First-principles data

1. C18H13BF2N2O3 (No. 2): r2SCAN+rVV10 shifted to the HSE06 gap calculated energy difference ΔE (absorption onset minus band gap) 0.01 eV, absorption threshold for vertical transitions at α = 10 μm⁻¹ 2.13 eV, direct absorption coefficient at 589 nm 0.00 per μm, theoretical maximum power conversion efficiency of a 0.5 μm thick solar cell from direct absorption 19.3 %
2. Fr3Cu3As2 (No. 166): r2SCAN+rVV10 shifted to the HSE06 gap calculated energy difference ΔE (absorption onset minus band gap) 0.03 eV, absorption threshold for vertical transitions at α = 10 μm⁻¹ 2.52 eV, direct absorption coefficient at 589 nm 2.0 per μm, theoretical maximum power conversion efficiency of a 0.5 μm thick solar cell from direct absorption 22.3 %
3. KSb5S8 (Pc): r2SCAN+rVV10 shifted to the HSE06 gap calculated energy difference ΔE (absorption onset minus band gap) 0.05 eV, absorption threshold for vertical transitions at α = 10 μm⁻¹ 2.54 eV, direct absorption coefficient at 589 nm 0.00 per μm, theoretical maximum power conversion efficiency of a 0.5 μm thick solar cell from direct absorption 17.1 %
4. Rb2NaUSe4 (No. 10): r2SCAN+rVV10 shifted to the HSE06 gap calculated energy difference ΔE (absorption onset minus band gap) 0.10 eV, absorption threshold for vertical transitions at α = 10 μm⁻¹ 2.53 eV, direct absorption coefficient at 589 nm 1.6 per μm, theoretical maximum power conversion efficiency of a 0.5 μm thick solar cell from direct absorption 22.7 %
5. CePtH5 (No. 44): r2SCAN shifted to the HSE06 gap calculated energy difference ΔE (absorption onset minus band gap) 0.44 eV, absorption threshold for vertical transitions at α = 10 μm⁻¹ 1.03 eV, direct absorption coefficient at 589 nm 26 per μm, theoretical maximum power conversion efficiency of a 0.5 μm thick solar cell from direct absorption 2.0 %
6. TlMnAsI6 (P312): r2SCAN+U+rVV10 shifted to the HSE06 gap calculated energy difference ΔE (absorption onset minus band gap) 0.21 eV, absorption threshold for vertical transitions at α = 10 μm⁻¹ 2.89 eV, direct absorption coefficient at 589 nm 0.00 per μm, theoretical maximum power conversion efficiency of a 0.5 μm thick solar cell from direct absorption 10.5 %
7. C36H44 (No. 2): r2SCAN+rVV10 shifted to the HSE06 gap calculated energy difference ΔE (absorption onset minus band gap) 0.06 eV, absorption threshold for vertical transitions at α = 10 μm⁻¹ 3.09 eV, direct absorption coefficient at 589 nm 0.00 per μm, theoretical maximum power conversion efficiency of a 0.5 μm thick solar cell from direct absorption 3.5 %
8. SrCaCdBiAs (No. 36): r2SCAN shifted to the HSE06 gap with spin–orbit coupling calculated energy difference ΔE (absorption onset minus band gap) 0.39 eV, absorption threshold for vertical transitions at α = 10 μm⁻¹ 1.90 eV, direct absorption coefficient at 589 nm 14 per μm, theoretical maximum power conversion efficiency of a 0.5 μm thick solar cell from direct absorption 10.1 %
9. SrThP2 (No. 166): r2SCAN+rVV10 shifted to the HSE06 gap calculated energy difference ΔE (absorption onset minus band gap) 0.32 eV, absorption threshold for vertical transitions at α = 10 μm⁻¹ 1.43 eV, direct absorption coefficient at 589 nm 22 per μm, theoretical maximum power conversion efficiency of a 0.5 μm thick solar cell from direct absorption 21.5 %
10. Cu2HgSiSe3S (No. 8): r2SCAN shifted to the HSE06 gap calculated energy difference ΔE (absorption onset minus band gap) 0.03 eV, absorption threshold for vertical transitions at α = 10 μm⁻¹ 2.09 eV, direct absorption coefficient at 589 nm 10 per μm, theoretical maximum power conversion efficiency of a 0.5 μm thick solar cell from direct absorption 31.2 %
11. Rb2ZnSnBr6 (R-3): r2SCAN+rVV10 shifted to the HSE06 gap calculated energy difference ΔE (absorption onset minus band gap) 0.73 eV, absorption threshold for vertical transitions at α = 10 μm⁻¹ 2.86 eV, direct absorption coefficient at 589 nm 0.00 per μm, theoretical maximum power conversion efficiency of a 0.5 μm thick solar cell from direct absorption 4.6 %
12. MgAs2Te4 (R-3m): r2SCAN+rVV10 shifted to the HSE06 gap calculated energy difference ΔE (absorption onset minus band gap) 0.18 eV, absorption threshold for vertical transitions at α = 10 μm⁻¹ 1.44 eV, direct absorption coefficient at 589 nm 72 per μm, theoretical maximum power conversion efficiency of a 0.5 μm thick solar cell from direct absorption 26.6 %
13. SrCdGeSe4 (No. 40): r2SCAN+rVV10 shifted to the HSE06 gap calculated energy difference ΔE (absorption onset minus band gap) 0.70 eV, absorption threshold for vertical transitions at α = 10 μm⁻¹ 3.38 eV, direct absorption coefficient at 589 nm 0.00 per μm, theoretical maximum power conversion efficiency of a 0.5 μm thick solar cell from direct absorption 4.7 %
14. C14H22N2NiO4S4 (P-1): r2SCAN+rVV10 shifted to the HSE06 gap calculated energy difference ΔE (absorption onset minus band gap) 0.12 eV, absorption threshold for vertical transitions at α = 10 μm⁻¹ 2.87 eV, direct absorption coefficient at 589 nm 0.00 per μm, theoretical maximum power conversion efficiency of a 0.5 μm thick solar cell from direct absorption 6.5 %
15. Ba3Mo2O8 (No. 5): r2SCAN+U shifted to the HSE06 gap calculated energy difference ΔE (absorption onset minus band gap) 0.13 eV, absorption threshold for vertical transitions at α = 10 μm⁻¹ 5.20 eV, direct absorption coefficient at 589 nm 0.00 per μm, theoretical maximum power conversion efficiency of a 0.5 μm thick solar cell from direct absorption 10.9 %
16. Ca4N2Te (No. 63): r2SCAN shifted to the HSE06 gap calculated energy difference ΔE (absorption onset minus band gap) 0.15 eV, absorption threshold for vertical transitions at α = 10 μm⁻¹ 2.26 eV, direct absorption coefficient at 589 nm 7.2 per μm, theoretical maximum power conversion efficiency of a 0.5 μm thick solar cell from direct absorption 25.7 %